Simulation summary

According to DFT-PBEsol, O substituting for N in ZrN (space group P-3m1) (1 in 18) has a substitution energy of -1.61 eV.

According to WC, Nb at the Hf position in HfTiN (space group Cmmm, no. 65) (site fraction 1/8) (remark: doubtful: it includes the strain energy of another functional's geometry) has a substitution energy of 0.55 eV.

According to MACE-MPA-0 (machine-learned potential), Fe substituting for Si (site 2 of 2) in SnSi5C6 (space group P31m) (1 in 15) has a substitution energy of 2.67 eV.

At the DFT-PBEsol level, In at the Sn position in chalcopyrite ZnSnP2 (space group I-42d, no. 122) (site fraction 1/8) shows a substitution energy of 0.35 eV.